[rSCAN] orthorhombic CdSnSeTe (space group No. 25): density of states within about 0.2 eV of the Fermi level = 0.114 states/eV per atom
[DFT-PBE] hexagonal ScTi6Nb (space group No. 187), under +3% shear between [1-100] and [0001]: density of states within about 0.2 eV of the Fermi level = 1.120 states/eV per atom
[optB88-vdW] hexagonal TaSi (space group No. 194): density of states within about 0.2 eV of the Fermi level = 0.856 states/eV per atom
[WC] rhombohedral Zn5Sn (space group No. 155): density of states within about 0.2 eV of the Fermi level = 0.266 states/eV per atom